YSc2In2N5 [I4/mmm], (110) surface, 7.0 Å film by HSE06 hybrid DFT → electron affinity 3.1 eV